Relaxed structures from a DFT study of a C vacancy near the interface of SiO2 on the polar faces of 4H-SiC (model 3)

They can include metastable forms and reference structures, such as a clean host or a free molecule. Learned potentials proposed many of the starting structures, and made any amorphous part.

A periodic cell (C90H8O62Si119, charge -4), relaxed in r2SCAN:
279
Lattice="11.0972 0 0 -0.4268 11.089 0 -0.2774 0.1456 26.3739" pbc="T T T"
C 5.509 9.624 0.47
C 8.012 0.814 0.556
C 4.13 4.478 0.589
C 3.277 7.464 0.56
Si 7.338 10.06 0.631
C 5.022 1.506 0.668
C 1.948 2.138 0.737
C 10.122 2.962 0.747
C 7.134 3.735 0.671
C 1.163 5.173 0.75
C -0.425 11.079 0.72
C 9.291 5.939 0.837
C 6.347 6.684 0.763
C 0.329 8.119 0.787
C 2.405 10.37 0.798
Si 3.712 2.721 1.216
Si 5.067 7.946 1.241
C 8.456 8.893 1.223
Si 4.2 10.852 1.223
Si 9.729 1.194 1.262
Si 6.737 1.979 1.29
Si 0.72 3.447 1.341
Si 8.848 4.204 1.343
Si 5.869 4.964 1.307
Si 2.877 5.718 1.262
Si -0.101 6.407 1.385
Si 2.028 8.62 1.366
Si 10.179 9.362 1.417
Si 8.033 7.182 1.482
Si 1.606 0.488 1.598
C 3.725 2.729 3.141
C 5.124 7.986 3.135
C 4.112 10.862 3.137
C 9.651 1.098 3.183
C 6.721 1.951 3.175
C 0.743 3.419 3.228
C 8.863 4.15 3.232
C 5.881 4.939 3.19
C 2.929 5.703 3.167
C 2.099 8.607 3.246
C -0.055 6.379 3.261
C 8.05 7.109 3.329
C 10.318 9.323 3.295
C 1.608 0.494 3.386
Si 6.287 0.146 3.797
Si 3.34 1.013 3.849
Si 8.427 2.4 3.827
Si 5.449 3.203 3.803
Si 2.471 3.961 3.815
Si 4.66 6.238 3.797
Si 6.99 8.685 3.821
Si 3.805 9.134 3.813
Si 0.269 1.688 3.889
Si 10.574 4.666 3.863
Si 7.595 5.416 3.879
Si 1.647 6.898 3.864
Si 9.767 7.623 3.888
Si 0.836 9.826 3.943
Si 8.869 10.341 3.902
C 6.314 0.27 5.74
C 3.347 1.015 5.745
C 8.453 2.46 5.732
C 5.458 3.227 5.707
C 2.483 3.971 5.722
C 4.626 6.202 5.707
C 6.769 8.436 5.734
C 3.776 9.146 5.726
C 0.336 1.744 5.772
C 10.59 4.696 5.758
C 7.597 5.423 5.765
C 1.642 6.915 5.76
C 9.76 7.654 5.78
C 0.81 9.864 5.816
C 8.914 10.604 5.797
Si 6.733 1.986 6.344
Si 5.067 7.927 6.342
Si 1.637 0.516 6.394
Si 9.736 1.239 6.385
Si 3.763 2.741 6.358
Si 0.776 3.473 6.379
Si 8.879 4.194 6.368
Si 5.887 4.953 6.352
Si 2.926 5.695 6.364
Si -0.068 6.425 6.393
Si 8.032 7.178 6.355
Si 2.085 8.637 6.401
Si 10.186 9.378 6.415
Si 7.183 10.134 6.381
Si 4.199 10.868 6.366
C 6.741 2.004 8.235
C 3.755 2.75 8.246
C 8.894 4.217 8.247
C 5.882 4.96 8.239
C 8.039 7.179 8.25
C 5.041 7.91 8.246
C 1.632 0.529 8.289
C 9.743 1.262 8.264
C 0.783 3.483 8.273
C 2.915 5.695 8.263
C -0.063 6.441 8.283
C 2.067 8.643 8.293
C 10.186 9.391 8.296
C 7.177 10.131 8.259
C 4.181 10.865 8.254
Si 8.032 0.766 8.864
Si 5.024 1.511 8.868
Si 2.063 2.257 8.921
Si 10.164 2.985 8.902
Si 7.178 3.739 8.86
Si 4.186 4.466 8.909
Si 1.209 5.211 8.917
Si 9.319 5.949 8.898
Si 6.332 6.686 8.88
Si 3.341 7.413 8.92
Si 0.358 8.166 8.947
Si 8.472 8.906 8.903
Si 5.471 9.634 8.879
Si 2.481 10.374 8.913
Si -0.511 11.123 8.928
C 8.025 0.763 10.725
C 5.009 1.512 10.746
C 7.182 3.747 10.724
C 2.064 2.27 10.825
C 10.159 2.991 10.784
C 4.181 4.474 10.808
C 1.199 5.222 10.815
C 9.332 5.958 10.781
C 6.336 6.689 10.757
C 3.322 7.413 10.832
C 8.484 8.915 10.777
C 5.464 9.63 10.762
C 2.471 10.383 10.809
C -0.516 11.14 10.831
C 0.357 8.187 10.866
Si 6.741 2.009 11.279
Si 1.623 0.542 11.438
Si 9.688 1.28 11.435
Si 0.755 3.499 11.426
Si 8.876 4.24 11.417
Si 5.92 4.966 11.409
Si 8.05 7.177 11.432
Si 5.053 7.895 11.398
Si 7.186 10.129 11.368
Si 4.191 10.869 11.385
Si 3.781 2.761 11.48
Si 2.896 5.68 11.485
Si -0.08 6.455 11.473
Si 2.068 8.671 11.494
Si 10.161 9.423 11.505
C 6.724 1.971 13.064
C 8.893 4.235 13.249
C 5.895 4.952 13.231
C 8.068 7.208 13.246
C 7.16 10.12 13.235
C 1.623 0.571 13.324
C 9.636 1.278 13.34
C 0.731 3.507 13.304
C 5.05 7.871 13.269
C 4.199 10.86 13.265
C 3.8 2.754 13.439
C 2.875 5.665 13.437
C -0.059 6.472 13.387
C 2.097 8.698 13.442
C 10.182 9.455 13.474
Si 6.339 0.319 13.745
Si 0.246 1.784 13.834
Si 6.79 8.352 13.793
Si 3.377 1.01 13.899
Si 8.252 2.614 13.927
Si 10.516 4.746 13.91
Si 4.66 6.12 13.87
Si 5.692 3.24 13.955
Si 2.414 3.895 14.032
Si 1.645 6.966 14.033
Si 9.688 7.674 13.972
Si 3.878 9.14 13.962
Si 8.799 10.656 13.973
Si 0.815 9.976 14.053
Si 7.561 5.286 14.264
C 7.09 3.354 15.214
O 6.405 0.422 15.38
O 6.738 8.326 15.432
O 3.436 0.83 15.533
O 0.112 1.86 15.459
O 4.717 5.985 15.505
H 9.658 7.623 15.46
O 10.392 4.814 15.571
O 4.229 9.128 15.612
O 8.484 10.697 15.624
O 2.094 3.62 15.692
O 1.732 7.138 15.694
O 1.024 10.222 15.717
H 7.142 3.534 16.275
Si 7.123 11.096 16.427
Si 1.04 2.64 16.514
Si 5.594 8.77 16.467
Si 2.408 0.156 16.57
Si 4.714 6.105 17.084
Si 10.579 4.863 17.155
O 1.72 1.427 17.337
Si 1.859 6.773 17.254
O 6.346 9.948 17.308
O 7.91 1.195 17.463
O 5.28 7.566 17.51
O 0.061 3.401 17.566
O 0.639 5.846 17.65
O 3.202 5.974 17.612
O 5.497 4.908 17.816
O 2.734 10.538 17.81
O 9.373 5.447 18.089
O 1.773 7.942 18.38
Si 7.58 1.705 18.929
O 6.974 3.198 19.003
Si 5.689 4.148 19.211
O 10.474 7.703 19.424
Si 2.565 10.557 19.41
Si 9.617 6.304 19.462
O 4.409 3.247 19.647
O 6.52 0.709 19.67
Si 0.883 8.267 19.697
O 8.968 1.751 19.771
O 1.131 9.879 19.842
O 3.796 9.625 19.924
O 8.146 6.721 19.973
O 3.061 0.963 20.055
O 5.976 5.244 20.373
O 10.382 5.301 20.495
O 5.87 7.909 20.521
Si 3.807 2.223 20.758
Si 6.767 6.591 20.792
Si 4.75 8.957 21.042
O 1.344 7.649 21.136
Si 6.258 0.654 21.278
Si 9.03 1.82 21.38
O 5.013 1.611 21.652
O 5.533 10.215 21.723
O 2.834 3.046 21.753
O 10.176 0.81 21.908
O 7.593 1.281 21.941
O 9.32 3.324 21.883
Si 10.29 4.618 21.954
O 2.75 5.689 22.04
O 3.788 8.12 22.027
Si 2.438 7.268 22.274
O 7.139 6.461 22.364
O 0.635 4.194 22.529
Si 2.252 4.268 22.641
O 9.636 5.706 22.952
O 8.704 9.77 23.064
Si 9.5 11.177 23.335
Si 8.209 6.178 23.54
O 1.957 7.535 23.828
O 6.194 8.76 24.091
O -0.168 11.025 24.072
O 9.031 1.064 24.238
O 2.714 4.206 24.199
Si 7.791 9.017 24.194
O 8.468 7.558 24.36
O 6.139 0.205 24.524
O 7.159 2.49 24.597
O 5.286 4.163 24.588
O 7.707 5.061 24.561
O 3.765 9.158 24.581
O 4.06 6.426 24.719
Si 7.579 0.974 25.041
Si 3.111 7.727 25.035
Si 5.205 9.786 24.968
Si 3.929 4.843 25.112
Si 6.765 3.9 25.201
O 7.764 10.155 25.355
Si 0.776 0.355 25.552
O 1.338 1.925 25.682
O 1.693 10.501 25.75
H 4.771 1.651 25.944
H 9.865 3.117 26.022
H 0.829 5.31 26.025
H 6.185 6.832 26.046
H 9.019 6.138 26.124
H 0.048 8.252 26.063

A periodic cell (C90H8O62Si119, charge -4), relaxed in r2SCAN:
279
Lattice="11.0972 0 0 -0.4268 11.089 0 -0.2774 0.1456 26.3739" pbc="T T T"
C 8.017 0.863 0.593
C 4.094 4.524 0.599
C 3.22 7.517 0.565
C 5.44 9.657 0.589
C 0.002 0.094 0.738
C 5.015 1.544 0.686
C 1.936 2.219 0.747
C 10.106 3.069 0.718
C 7.109 3.805 0.651
C 1.112 5.266 0.741
C 9.243 6.038 0.805
C 6.274 6.744 0.754
C 0.267 8.226 0.799
C 2.379 10.44 0.815
C 8.416 9.074 0.887
Si 3.707 2.764 1.236
Si 9.74 1.314 1.268
Si 6.733 2.052 1.313
Si 0.704 3.535 1.338
Si 8.817 4.296 1.323
Si 5.831 5.011 1.307
Si 2.829 5.768 1.265
Si 4.971 7.973 1.29
Si 4.162 10.892 1.276
Si -0.152 6.505 1.381
Si 7.967 7.281 1.386
Si 1.978 8.695 1.373
Si 10.157 9.504 1.436
Si 7.02 10.331 1.42
Si 1.604 0.572 1.616
C 4.197 10.841 3.15
C 9.774 1.357 3.182
C 6.779 1.995 3.162
C 3.735 2.756 3.15
C 0.752 3.533 3.222
C 8.842 4.29 3.208
C 5.848 4.971 3.187
C 2.854 5.728 3.168
C 4.93 7.894 3.175
C -0.136 6.499 3.256
C 7.952 7.303 3.252
C 1.991 8.675 3.25
C 10.104 9.489 3.299
C 1.631 0.559 3.4
Si 6.299 10.98 3.616
Si 8.438 2.533 3.81
Si 5.48 3.195 3.797
Si 2.465 3.999 3.819
Si 7.551 5.523 3.839
Si 4.559 6.199 3.82
Si 3.723 9.172 3.828
Si 3.414 1.012 3.854
Si 0.329 1.82 3.894
Si 10.553 4.764 3.857
Si 1.585 6.956 3.867
Si 9.674 7.753 3.89
Si 6.591 8.542 3.904
Si 0.728 9.913 3.938
Si 8.773 10.777 3.925
C 6.363 0.241 5.686
C 3.363 1.031 5.747
C 8.459 2.511 5.717
C 5.463 3.233 5.7
C 2.474 3.993 5.725
C 7.582 5.47 5.731
C 4.587 6.199 5.721
C 3.748 9.154 5.734
C 0.343 1.793 5.776
C 10.577 4.743 5.751
C 1.612 6.946 5.76
C 9.714 7.704 5.778
C 6.716 8.392 5.801
C 0.776 9.901 5.806
C 8.91 10.661 5.822
Si 6.747 1.967 6.3
Si 5.873 4.963 6.341
Si 4.236 10.877 6.328
Si 1.64 0.552 6.386
Si 9.736 1.29 6.394
Si 3.765 2.758 6.352
Si 0.767 3.514 6.384
Si 8.866 4.233 6.354
Si 2.894 5.712 6.375
Si -0.098 6.469 6.391
Si 8.002 7.188 6.388
Si 5.018 7.918 6.382
Si 2.056 8.669 6.397
Si 10.163 9.426 6.419
Si 7.174 10.137 6.378
C 6.739 2.009 8.211
C 3.75 2.766 8.241
C 8.881 4.242 8.237
C 5.875 4.972 8.23
C 4.184 10.876 8.236
C 1.626 0.549 8.282
C 9.737 1.29 8.268
C 0.771 3.51 8.275
C 2.895 5.713 8.269
C -0.082 6.467 8.282
C 8.029 7.189 8.269
C 5.013 7.916 8.27
C 2.048 8.664 8.29
C 10.172 9.413 8.299
C 7.175 10.129 8.262
Si 7.169 3.744 8.845
Si -0.09 0.055 8.925
Si 8.024 0.774 8.854
Si 5.023 1.52 8.852
Si 2.056 2.276 8.914
Si 10.152 3.008 8.899
Si 4.176 4.48 8.902
Si 1.192 5.232 8.919
Si 9.308 5.963 8.905
Si 6.318 6.694 8.886
Si 3.317 7.429 8.929
Si 0.342 8.188 8.948
Si 8.463 8.918 8.911
Si 5.462 9.646 8.878
Si 2.48 10.393 8.9
C 8.018 0.769 10.718
C 5.003 1.52 10.736
C 7.174 3.752 10.713
C -0.096 0.063 10.829
C 2.057 2.281 10.819
C 10.149 3.003 10.781
C 4.173 4.484 10.802
C 1.188 5.234 10.815
C 9.325 5.965 10.785
C 6.326 6.695 10.76
C 3.307 7.423 10.837
C 8.477 8.922 10.783
C 5.455 9.637 10.762
C 2.465 10.393 10.802
C 0.347 8.199 10.867
Si 6.734 2.014 11.271
Si 1.617 0.551 11.432
Si 9.679 1.289 11.43
Si 0.747 3.508 11.42
Si 8.865 4.247 11.413
Si 5.913 4.97 11.403
Si 8.041 7.183 11.433
Si 5.042 7.902 11.397
Si 7.178 10.136 11.365
Si 4.184 10.877 11.379
Si 3.776 2.769 11.471
Si 2.886 5.688 11.483
Si -0.089 6.466 11.474
Si 2.058 8.682 11.494
Si 10.153 9.434 11.505
C 6.717 1.972 13.058
C 8.884 4.237 13.244
C 5.891 4.951 13.225
C 8.061 7.208 13.248
C 7.152 10.122 13.232
C 1.618 0.574 13.32
C 9.629 1.281 13.338
C 0.725 3.508 13.298
C 5.042 7.871 13.269
C 4.191 10.861 13.262
C 3.795 2.756 13.434
C 2.869 5.666 13.434
C -0.064 6.478 13.387
C 2.089 8.702 13.443
C 10.175 9.46 13.474
Si 6.331 0.32 13.74
Si 0.24 1.785 13.828
Si 6.783 8.353 13.789
Si 3.371 1.012 13.896
Si 8.244 2.615 13.921
Si 5.687 3.241 13.95
Si 10.511 4.747 13.897
Si 4.655 6.117 13.865
Si 2.408 3.895 14.026
Si 1.642 6.967 14.032
Si 9.682 7.678 13.972
Si 3.871 9.14 13.962
Si 8.79 10.658 13.969
Si 0.809 9.98 14.052
Si 7.556 5.291 14.256
C 7.083 3.348 15.21
O 6.389 0.41 15.375
O 6.731 8.319 15.429
O 3.432 0.831 15.531
O 0.112 1.851 15.454
O 4.716 5.961 15.5
H 9.653 7.627 15.461
O 10.395 4.805 15.555
O 4.218 9.113 15.614
O 8.472 10.688 15.621
O 2.089 3.615 15.688
O 1.746 7.128 15.695
O 1.022 10.222 15.718
H 7.139 3.533 16.27
Si 7.105 11.074 16.419
Si 1.038 2.632 16.509
Si 5.583 8.746 16.465
Si 2.41 0.153 16.569
Si 10.58 4.855 17.134
Si 4.723 6.066 17.08
O 1.719 1.423 17.338
Si 1.874 6.747 17.251
O 6.33 9.928 17.306
O 7.882 1.171 17.458
O 5.284 7.531 17.504
O 0.053 3.393 17.557
O 0.641 5.833 17.64
O 3.211 5.935 17.61
O 5.51 4.859 17.803
O 2.74 10.532 17.808
O 9.363 5.452 18.044
O 1.798 7.911 18.387
Si 7.577 1.645 18.937
O 7.024 3.161 19.031
Si 5.723 4.104 19.199
Si 9.642 6.265 19.434
O 10.495 7.666 19.431
Si 2.577 10.539 19.409
O 4.46 3.185 19.646
O 6.499 0.672 19.687
Si 0.9 8.243 19.696
O 8.972 1.592 19.77
O 1.144 9.856 19.836
O 3.816 9.618 19.93
O 8.183 6.67 19.989
O 3.06 0.944 20.062
O 5.988 5.215 20.349
O 10.431 5.203 20.394
O 5.891 7.878 20.494
Si 3.836 2.185 20.765
Si 6.782 6.558 20.773
Si 4.774 8.924 21.03
O 1.359 7.641 21.143
Si 6.26 0.598 21.298
Si 9.032 1.694 21.374
O 5.007 1.539 21.682
O 5.568 10.154 21.748
O 2.901 3.046 21.759
O 9.387 3.199 21.808
Si 10.338 4.501 21.843
O 10.107 0.66 21.981
O 7.583 1.242 21.967
O 3.82 8.085 22.017
O 2.742 5.689 22.075
Si 2.45 7.274 22.286
O 7.126 6.415 22.351
O 0.668 4.11 22.464
Si 2.272 4.247 22.639
O 9.641 5.572 22.811
O 8.718 9.668 23.281
Si 8.247 6.037 23.447
Si 9.473 11.093 23.445
O 1.977 7.615 23.826
O -0.156 11.07 24.105
O 2.69 4.197 24.209
O 8.647 7.33 24.307
O 8.989 0.906 24.401
O 6.4 8.636 24.449
Si 8.005 8.786 24.449
O 7.743 4.944 24.483
O 7.077 2.472 24.593
O 5.256 4.194 24.584
O 3.919 9.127 24.599
O 5.94 11.126 24.61
O 4.02 6.432 24.732
Si 3.125 7.769 25.043
Si 3.892 4.855 25.123
Si 7.553 1.043 25.157
Si 6.727 3.908 25.192
Si 5.338 9.699 25.15
Si 0.789 0.416 25.574
O 1.347 1.985 25.694
O 8.409 9.504 25.825
O 1.698 10.551 25.757
H 4.748 1.672 25.961
H 9.865 3.244 25.994
H 0.774 5.411 26.016
H 6.044 6.884 26.034
H 8.995 6.213 26.092
H -0.025 8.385 26.075

A periodic cell (C90H8O62Si119, charge -4), relaxed in r2SCAN:
279
Lattice="11.0972 0 0 -0.4268 11.089 0 -0.2774 0.1456 26.3739" pbc="T T T"
C 4.119 4.497 0.595
C 3.255 7.468 0.582
C 0.016 0.053 0.741
C 5.029 1.523 0.702
C 1.953 2.184 0.744
C 10.133 3.022 0.714
C 7.126 3.786 0.671
C 1.15 5.216 0.73
C 8.026 0.808 0.775
C 9.289 5.967 0.783
C 6.3 6.719 0.765
C 0.329 8.167 0.762
C 5.496 9.636 0.777
C 2.397 10.411 0.821
C 8.467 8.999 0.978
Si 3.716 2.744 1.228
Si 9.741 1.277 1.284
Si 6.749 2.031 1.323
Si 0.721 3.497 1.329
Si 8.847 4.242 1.315
Si 5.849 4.995 1.305
Si 2.856 5.735 1.26
Si 4.996 7.951 1.32
Si 4.185 10.865 1.28
Si -0.112 6.454 1.353
Si 8.02 7.21 1.368
Si 2.021 8.656 1.36
Si 10.219 9.433 1.405
Si 1.609 0.539 1.611
Si 7.16 10.157 2.083
C 9.771 1.322 3.192
C 6.704 2.097 3.192
C 3.713 2.766 3.152
C 0.755 3.506 3.218
C 8.859 4.218 3.203
C 5.846 4.991 3.187
C 2.873 5.713 3.166
C -0.091 6.449 3.233
C 8.041 7.136 3.231
C 4.957 7.888 3.195
C 2.05 8.654 3.241
C 4.083 10.9 3.179
C 10.246 9.397 3.269
C 1.597 0.551 3.396
Si 6.278 0.31 3.663
Si 6.725 8.412 3.712
Si 8.893 10.643 3.738
Si 8.44 2.497 3.814
Si 5.426 3.274 3.809
Si 2.453 4 3.814
Si 10.564 4.729 3.843
Si 7.579 5.448 3.83
Si 4.566 6.206 3.824
Si 3.747 9.163 3.834
Si 3.322 1.051 3.867
Si 0.311 1.805 3.894
Si 1.612 6.938 3.852
Si 9.73 7.687 3.856
Si 0.79 9.88 3.925
C 6.32 0.277 5.635
C 8.442 2.508 5.712
C 5.437 3.255 5.706
C 2.461 3.998 5.722
C 10.573 4.735 5.739
C 7.576 5.461 5.723
C 4.586 6.205 5.72
C 1.615 6.945 5.749
C 9.726 7.688 5.745
C 6.729 8.429 5.67
C 3.743 9.166 5.729
C 8.872 10.643 5.694
C 3.333 1.048 5.753
C 0.33 1.788 5.772
C 0.777 9.9 5.795
Si 9.716 1.271 6.343
Si 6.726 2.004 6.297
Si 8.863 4.234 6.344
Si 5.867 4.976 6.342
Si 8.003 7.2 6.327
Si 5.032 7.934 6.329
Si 7.164 10.144 6.286
Si 4.193 10.89 6.325
Si 1.619 0.552 6.385
Si 3.744 2.773 6.358
Si 0.757 3.51 6.377
Si 2.892 5.716 6.368
Si -0.095 6.462 6.373
Si 2.05 8.667 6.389
Si 10.147 9.419 6.36
C 9.723 1.279 8.227
C 6.723 2.015 8.194
C 3.737 2.775 8.24
C 8.874 4.243 8.223
C 5.868 4.98 8.225
C 8.016 7.201 8.221
C 5.021 7.928 8.228
C 7.158 10.143 8.189
C 4.175 10.889 8.22
C 1.615 0.553 8.276
C 0.762 3.512 8.265
C 2.89 5.718 8.26
C -0.087 6.47 8.263
C 2.043 8.669 8.277
C 10.158 9.421 8.251
Si 8.013 0.776 8.82
Si 5.01 1.53 8.844
Si 7.161 3.753 8.832
Si 5.459 9.654 8.844
Si 10.994 0.055 8.9
Si 2.045 2.281 8.908
Si 10.142 3.004 8.875
Si 4.168 4.489 8.897
Si 1.184 5.237 8.908
Si 9.298 5.972 8.876
Si 6.314 6.705 8.861
Si 3.318 7.436 8.905
Si 0.331 8.195 8.92
Si 8.45 8.93 8.864
Si 2.469 10.399 8.889
C 8.01 0.773 10.687
C 4.995 1.527 10.724
C 7.167 3.757 10.697
C 6.321 6.704 10.736
C 8.467 8.933 10.743
C 5.452 9.646 10.733
C -0.104 0.068 10.805
C 2.049 2.288 10.81
C 10.141 3.004 10.758
C 4.166 4.491 10.793
C 1.181 5.241 10.803
C 9.316 5.974 10.758
C 3.306 7.431 10.815
C 0.338 8.208 10.842
C 2.461 10.4 10.787
Si 6.728 2.019 11.253
Si 7.172 10.144 11.342
Si 1.609 0.557 11.416
Si 9.671 1.292 11.407
Si 0.738 3.514 11.406
Si 8.86 4.254 11.392
Si 5.908 4.979 11.386
Si 8.036 7.195 11.407
Si 5.039 7.91 11.376
Si 4.181 10.883 11.364
Si 3.768 2.776 11.462
Si 2.881 5.697 11.47
Si -0.097 6.475 11.455
Si 2.052 8.689 11.474
Si 10.143 9.441 11.481
C 6.715 1.978 13.04
C 8.882 4.246 13.223
C 5.888 4.959 13.207
C 8.058 7.222 13.22
C 5.04 7.879 13.249
C 7.148 10.132 13.211
C 4.19 10.869 13.247
C 1.612 0.58 13.304
C 9.623 1.288 13.315
C 0.718 3.517 13.284
C 3.79 2.763 13.421
C 2.866 5.675 13.422
C -0.069 6.487 13.37
C 2.085 8.709 13.424
C 10.17 9.469 13.453
Si 6.33 0.329 13.729
Si 0.233 1.793 13.811
Si 6.78 8.362 13.769
Si 3.367 1.018 13.882
Si 8.242 2.623 13.9
Si 5.684 3.249 13.932
Si 10.505 4.758 13.886
Si 4.654 6.125 13.852
Si 3.868 9.147 13.944
Si 2.402 3.902 14.014
Si 1.638 6.977 14.022
Si 9.676 7.688 13.951
Si 0.804 9.987 14.036
Si 8.786 10.667 13.952
Si 7.552 5.295 14.241
C 7.084 3.36 15.19
O 6.399 0.431 15.365
O 0.101 1.857 15.437
H 9.642 7.638 15.439
O 6.73 8.331 15.408
O 3.429 0.831 15.516
O 10.384 4.822 15.545
O 4.727 5.967 15.486
O 4.219 9.123 15.595
O 8.47 10.704 15.605
O 2.081 3.617 15.672
O 1.746 7.141 15.685
O 1.02 10.225 15.701
H 7.138 3.536 16.252
Si 5.584 8.758 16.448
Si 7.11 11.092 16.416
Si 1.029 2.635 16.494
Si 2.408 0.154 16.559
Si 10.577 4.867 17.127
Si 4.732 6.075 17.068
Si 1.88 6.754 17.243
O 1.711 1.424 17.319
O 6.328 9.94 17.289
O 7.899 1.167 17.479
O 0.044 3.398 17.539
O 5.284 7.545 17.487
O 0.649 5.835 17.623
O 3.217 5.936 17.588
O 5.526 4.88 17.803
O 2.74 10.534 17.798
O 9.373 5.469 18.05
O 1.813 7.906 18.392
Si 7.594 1.658 18.958
O 7.045 3.179 19.02
Si 5.745 4.122 19.2
Si 9.652 6.272 19.449
O 10.519 7.664 19.446
Si 2.593 10.548 19.403
O 4.482 3.2 19.641
O 6.506 0.701 19.709
Si 0.925 8.243 19.709
O 8.975 1.609 19.816
O 1.166 9.858 19.835
O 3.838 9.637 19.933
O 3.067 0.962 20.034
O 8.196 6.689 20.006
O 6.01 5.231 20.353
O 10.43 5.2 20.404
O 5.903 7.892 20.513
Si 3.834 2.203 20.75
Si 6.798 6.573 20.796
Si 4.794 8.951 21.046
O 1.39 7.653 21.159
Si 6.255 0.63 21.321
Si 9.018 1.715 21.426
O 4.983 1.55 21.688
O 2.886 3.071 21.724
O 5.589 10.18 21.759
O 9.411 3.214 21.855
Si 10.346 4.528 21.869
O 7.553 1.307 22.004
O 3.841 8.127 22.044
O 10.048 0.652 22.053
O 2.781 5.711 22.085
Si 2.483 7.295 22.308
O 7.137 6.427 22.375
O 0.685 4.16 22.485
Si 2.293 4.268 22.636
O 9.651 5.617 22.82
O 8.69 9.646 23.37
Si 8.249 6.036 23.48
Si 9.442 11.075 23.52
O 2.026 7.627 23.853
O -0.156 11.04 24.115
O 2.727 4.185 24.198
O 8.618 7.309 24.389
O 8.999 0.861 24.533
O 7.771 4.873 24.456
O 6.376 8.594 24.535
Si 7.974 8.769 24.544
O 5.291 4.155 24.589
O 7.1 2.389 24.72
O 4.061 6.413 24.734
O 3.958 9.135 24.739
O 5.96 11.085 24.732
Si 3.931 4.834 25.118
Si 3.174 7.751 25.077
Si 6.757 3.859 25.211
Si 7.572 0.963 25.338
Si 5.388 9.677 25.328
Si 0.797 0.394 25.577
O 1.353 1.967 25.69
O 1.715 10.542 25.765
O 8.288 9.531 25.926
H 4.77 1.648 25.977
H 9.889 3.19 25.991
H 0.822 5.355 26.005
H 6.048 6.87 26.045
H 0.063 8.315 26.039
H 9.056 6.113 26.072
